{"formula": "TlVF8", "sg": "Amm2", "xc": "PET-MAD-S 1.6 (machine-learned potential)", "mean atomic volume [Å³/atom]": 13}